Formula	Case	Functional	Remark	Net Bader charge per area of the lower Ir [e/nm²]	Net Bader charge per area of the upper IrSi [e/nm²]
fcc Ir(111) / Ir2Si-terminated MnP-type IrSi(101) junction	listed bottom to top, 12:3 surface-cell match, strain ≤ 1.8%, close-packed rows parallel	DFT-r2SCAN	an idealized interface	-1.6	1.6